Computed values

Ag2 Cs1 F6 Rb1 in I422
functional: AM05
remark: doubtful: it includes the strain energy of another functional's geometry
excess enthalpy over a mechanical mixture of I4/mcm CsAgF3 and I4/mcm RbAgF3: 1.900 meV per atom